Calculations on an O atom (bonded to 2 In and 2 Zn; 2.69 Å from the defect) at an O vacancy holding one H (charge -1; as H on metal; the missing O was bonded to 1 In, 1 Ga and 2 Zn; nearest metals Zn at 1.7 Å, Zn at 1.8 Å, Ga at 1.8 Å, In at 2.6 Å and Zn at 3.3 Å) in a-InGaZnO4 cooled at a rate of 270 × 10¹² K/s with HSE06 on r²SCAN geometries (remark: such values missed their lab check; a learned potential made the glass; it may ionize in a larger cell; metals trap two of the electrons, and in HSE06 such forms are almost never as stable as charge +1) yield a ¹⁷O quadrupole coupling C_Q (eQV_zz/h) of 3.04 MHz.